Calculated properties

| formula | symmetry | system | expt. | method | remark | result |
|---|---|---|---|---|---|---|
| rhombohedral mercury cadmium telluride (HgCdTe2) | R3m, No. 160 | H interstitial defect | - | r2SCAN+rVV10, against HSE06's band edges | - | defect formation energy of interstitial hydrogen in the +1 charge state for E_F at the top of the valence band 1.05 eV |
| BiNb18Sb10HTe31 | Cm | no spin | - | r2SCAN+rVV10 | - | E_f -0.46 eV per atom |
| cubic potassium palladium iodide (K8PdI6) | Fm-3m, No. 225 | - | - | hybrid DFT (HSE06) | - | calculated electronic band gap 1.75 eV |
| HfRh | Pm-3m | - | - | r2SCAN, from the Fermi surface | - | directionally averaged Drude plasma energy 7.14 eV |
| orthorhombic GaAsO4 | Imma, No. 74 | - | - | r2SCAN+rVV10 | - | electron DOS mass 0.27 m0; hole density-of-states effective mass 6.47 m0; smallest vertical gap to the next band up among states near the conduction band edge 1.82 eV; m*_e along the lightest axis 0.22 m0; m*_e along the heaviest axis 0.31 m0; splitting between the spin-up and spin-down conduction band minima 0.00 eV |
| TiPt2Zn | I4/mmm | (112) surface | - | DFT (r2SCAN) | on (112), next to Pt and Ti | r2SCAN dissociative adsorption energy of H2 (adjacent fragments) -0.44 eV |
| orthorhombic barium manganese beryllium phosphide (Ba12Mn23BeP24) | I222, No. 23 | - | - | r2SCANh | - | calculated density 4.65 g/cm^3; decomposition energy (negative if stable) 7 meV per atom |
| DAG (Dy3Al5O12) | - | - | density 6.2 g/cm³ (garnet) | DFT (r2SCAN) | - | calculated density 6.26 g/cm^3; decomposition energy (negative if stable) -17 meV per atom |